First-principles data

hafnium(III) nitride (HfN) in No. 225, H randomly substituted for N, 5.8 defects per 100 lattice sites, i.e. 12% of the N sublattice, static lattice, directionally averaged
functional: PBEsol + Kubo-Greenwood
remark: not checked against measurements
residual resistivity: 65.0 μΩ cm
residual resistivity per defect concentration: 11 μΩ cm per % of sites

titanium(III) nitride (TiN) in No. 225, C randomly substituted for N, 12.0 defects per 100 lattice sites, i.e. 24% of the N sublattice, static lattice, directionally averaged
functional: r2SCAN + Kubo-Greenwood on PBEsol geometries
remark: not checked against measurements; over 15% unsure, as the sampled cells differ
residual resistivity: 7.3 μΩ cm
residual resistivity per defect concentration: 0.61 μΩ cm per % of sites

platinum monosilicide (PtSi) in No. 62, Pt randomly substituted for Si, 6.0 defects per 100 lattice sites, i.e. 12% of the Si sublattice, static lattice, directionally averaged
functional: LDA + Kubo-Greenwood on PBEsol geometries
remark: not checked against measurements; the perfect host distorts too; part may come from the host's own distortion; a cell changed shape, which a film might not allow
residual resistivity: 113 μΩ cm
residual resistivity per defect concentration: 19 μΩ cm per % of sites

NiAl in Pm-3m, randomly placed Al atoms on Ni sites, 2.8 per 100 lattice sites, or 6% of the Ni sites, atoms at rest, averaged over directions
functional: r2SCAN + Kubo-Greenwood on PBEsol geometries
remark: not checked against measurements
residual resistivity: 6.6 μΩ cm
residual resistivity per defect concentration: 2.3 μΩ cm per % of sites